Benchmark for SnTe3O8 (Ia-3)

Static dielectric constant: measured: 32 (ceramic, at 4 GHz); 37.3 (ceramic, microwave frequency) | calculated: r²SCAN 64.5